First-principles data

Task: estimate the TASK result for interstitial H near the interface of Si₃N₄ on the polar faces of Al₀.₂₅Ga₀.₇₅N (defect bound to 1 N at q = +1 and to 1 Si at q = -1, located in amorphous Si₃N₄ 5.7 Å from interface 2 with N-polar (000-1) Al₀.₂₅Ga₀.₇₅N) (remark: one site in one model; the defect moves or rebonds away from this site; its depth differs with its charge; the same calculation in HSE06 missed its lab check).
Answer: defect transition level (+1/-1) above EV of Al₀.₂₅Ga₀.₇₅N 2.25 eV